Computed values

1. SrCu2GeSe4 (Ama2, orthorhombic): HSE06 calculated min. direct gap 1.85 eV
2. Y2(CN2)3 (C2/m, monoclinic): r²SCAN calculated min. direct gap 4.13 eV
3. TlCuZrSe3 (Cmcm, orthorhombic): HSE06 calculated min. direct gap 1.08 eV
4. β-SrCN2: HSE06 calculated min. direct gap 5.43 eV